At the hybrid DFT (HSE06) level, ThTlTe2Br (P21/m) shows a calculated band gap of 1.98 eV.
At the HSE12 level, the (001) face of MgAgF₄ (P2₁/c) (film thickness 13.5 Å) shows a calculated band gap of 0.00 eV.